Simulation summary

According to GGA-PBEsol, Ga1 Pt8 Sb1 Sc2 (space group R3m) (at the lattice parameters of Lu2Pt8GaSb) has an electronic density of states near the Fermi level (within about 0.4 eV) of 0.463 states/eV per atom. At the GGA-PBE level, C10 Hf1 Si8 V1 (space group Cm) shows an electronic density of states near the Fermi level (within about 0.4 eV) of 0.148 states/eV per atom, a spin polarisation near the Fermi level of 70.84 % and a maximum spin magnetic moment on a single atom of 0.833 μB. According to AM05, N8 Ti7 Zr1 (space group P2/m) has an electronic density of states near the Fermi level (within about 0.4 eV) of 0.390 states/eV per atom. According to GGA-PBEsol, Co2 Sn1 Zn1 (space group P4/mmm) (ferromagnetic (110) planes stacked antiferromagnetically) has an electronic density of states near the Fermi level (within about 0.4 eV) of 0.701 states/eV per atom, a maximum spin magnetic moment on a single atom of 0.000 μB and a relative energy (reference: run with ferromagnetic initial moments) of 0.62 meV per Co atom. At the r²SCAN level, O4 Ti1 V1 (space group P21/c) (+0.5% isotropic strain within the (001) plane) (remark: doubtful) shows an electronic density of states near the Fermi level (within about 0.4 eV) of 0.341 states/eV per atom and a spin polarisation near the Fermi level of 97.86 %. At the GGA-PBE level, Bi1 Pt1 Sb1 (space group R3) (-1.5% isotropic strain within the (0001) plane) shows an electronic density of states near the Fermi level (within about 0.4 eV) of 0.277 states/eV per atom, an E_strain of 4.418 meV per atom and an average in-plane stress (tensile positive) of -2.046 GPa. At the GGA-PBE level, Mn2AuZn (space group P4/mmm) (-0.75% uniaxial strain along [001]) shows an electronic density of states near the Fermi level (within about 0.4 eV) of 0.679 states/eV per atom, a maximum spin magnetic moment on a single atom of 3.608 μB, an E_strain of 0.174 meV per atom and a uniaxial stress (tension positive) of -0.360 GPa. At the PBE+D3(BJ) level, Al1 B5 P6 (space group Amm2) (pressure: 2 GPa) shows an electronic density of states near the Fermi level (within about 0.4 eV) of 0.081 states/eV per atom. According to optB88-vdW, PtSSe (space group P3m1) (+2% uniaxial strain along [1-100], other dimensions held) has an electronic density of states near the Fermi level (within about 0.4 eV) of 0.207 states/eV per atom. At the r2SCAN+D3(BJ) level, GaB5N5P (space group P3m1) shows an electronic density of states near the Fermi level (within about 0.4 eV) of 0.247 states/eV per atom. According to GGA-PBEsol, C2 Ge1 Sn3 (space group P63mc) has an electronic density of states near the Fermi level (within about 0.4 eV) of 0.225 states/eV per atom. According to GGA-PBEsol, PbRu3O8 (space group Cmmm) (-1.5% biaxial strain in the (001) plane, other dimensions held) has an electronic density of states near the Fermi level (within about 0.4 eV) of 0.554 states/eV per atom. At the r2SCAN+D3(BJ) level, As2 F11 I2 (space group C2) shows an electronic density of states near the Fermi level (within about 0.4 eV) of 0.138 states/eV per atom. Measurements on unstrained HgMn (Pm-3m) find an ordered moment of 3.7 μB (powder, for Mn, neutron diffraction). According to LDA (VWN), B2 HgMn (uniaxial strain ∥ [001]: +1%) has an electronic density of states near the Fermi level (within about 0.4 eV) of 0.644 states/eV per atom and a maximum spin magnetic moment on a single atom of 3.625 μB. According to LDA, TiNiCo2Si2 (space group P21/c) (+2.4% shear strain between [100] and [010]) has an electronic density of states near the Fermi level (within about 0.4 eV) of 0.756 states/eV per atom. According to GGA-PBEsol, HfZrSi4 (space group Pmma) (+1% biaxial strain in the (010) plane) has an electronic density of states near the Fermi level (within about 0.4 eV) of 0.253 states/eV per atom. At the LDA level, NbSn3O8 (space group R-3m) (at 2.5 GPa) (remark: doubtful: the average over energy may be far from the value at the Fermi level itself, and can even change the other way) shows an electronic density of states near the Fermi level (within about 0.4 eV) of 0.223 states/eV per atom. At the PBEsol+D3(BJ) level, Cd1 Te5 (space group Pmna) (+1% [010] uniaxial strain, lateral dimensions fixed) shows an electronic density of states near the Fermi level (within about 0.4 eV) of 0.512 states/eV per atom. According to LDA, Nb1 S1 Se1 Ta1 Te2 (space group P3m1) (pressure: 4 GPa) has an electronic density of states near the Fermi level (within about 0.4 eV) of 0.767 states/eV per atom. At the LDA level, Cr1 N2 Ti1 (space group Fd-3m) shows an electronic density of states near the Fermi level (within about 0.4 eV) of 0.688 states/eV per atom, a spin polarisation near the Fermi level of 28.36 % and a maximum spin magnetic moment on a single atom of 1.941 μB. According to PW91, C2 Sr1 V2 (space group P4mm) (spin-restricted) has an electronic density of states near the Fermi level (within about 0.4 eV) of 0.730 states/eV per atom. At the GGA-PBEsol level, Al6 Cu2 Ni1 Ru3 (space group Cmmm) (uniaxial strain ∥ [010]: -2.4%) shows an electronic density of states near the Fermi level (within about 0.4 eV) of 0.313 states/eV per atom, an E_strain of 6.949 meV per atom and a uniaxial stress (tension positive) of -7.118 GPa. At the GGA-PBEsol level, Si6Ge3CSn2 (space group Cm) (-1.5% biaxial strain in the (001) plane) shows an electronic density of states near the Fermi level (within about 0.4 eV) of 0.125 states/eV per atom. At the r2SCAN+rVV10 level, Cr1 N1 (space group I4/mmm) (remark: doubtful) shows an electronic density of states near the Fermi level (within about 0.4 eV) of 0.137 states/eV per atom.